Simulation summary

| Compound | Case | Theory | Remark | Mean nearest-neighbor distance of Cl [Å] | Shortest nearest-neighbor distance of Cl [Å] | Longest nearest-neighbor distance of Cl [Å] | Displacement of Cl from the lattice site [Å] | Mean nearest-neighbor distance of the replaced atom in the undoped host [Å] |
|---|---|---|---|---|---|---|---|---|
| rutile GeO₂ (P42/mnm) doped with Cl on 2.08% of the O sites (1.5×10²¹ cm⁻³) | periodic array of neutral dopants, at the undoped r2SCAN lattice, site symmetry mm2 | r2SCAN meta-GGA | not checked against measurements | 2.177 | 2.167 | 2.182 | 0.09 | 1.888 |